Computed values

## monoclinic Cu2Ga2Ni5 in No. 12
r2SCAN results
stiffness coefficient c11: 231 GPa
stiffness coefficient c12: 139 GPa
stiffness coefficient c13: 173 GPa
stiffness coefficient c22: 240 GPa
stiffness coefficient c23: 164 GPa
stiffness coefficient c33: 218 GPa

## triclinic C19H16N2OS in No. 1
r²SCAN+rVV10 results
stiffness coefficient c44: 8.4 GPa
stiffness coefficient c55: 4.4 GPa
stiffness coefficient c66: 3.4 GPa
stiffness coefficient c14: -3.8 GPa
stiffness coefficient c15: 0.2 GPa
stiffness coefficient c16: -0.1 GPa